First-principles data

1. rhombohedral La8As3Te4Se (space group No. 166): r2SCAN+rVV10 mean Bader effective charge QB of La 1.56 e, mean Bader effective charge QB of As -1.84 e, mean Bader effective charge QB of Te -1.37 e, mean Bader effective charge QB of Se -1.51 e
2. rhombohedral K6TiF12 (space group No. 148): DFT (r2SCAN) mean Bader effective charge QB of K 0.90 e, mean Bader effective charge QB of Ti 2.55 e, mean Bader effective charge QB of F -0.66 e
3. Sr2Cu2SbP (space group P-6m2): DFT (r2SCAN) mean Bader effective charge QB of Sr 1.42 e, mean Bader effective charge QB of Cu -0.18 e, mean Bader effective charge QB of Sb -1.07 e, mean Bader effective charge QB of P -1.41 e
4. trigonal CaInVCl6 (space group No. 149): r2SCAN+U+rVV10 mean Bader effective charge QB of Ca 1.60 e, mean Bader effective charge QB of In 0.86 e, mean Bader effective charge QB of V 1.79 e, mean Bader effective charge QB of Cl -0.71 e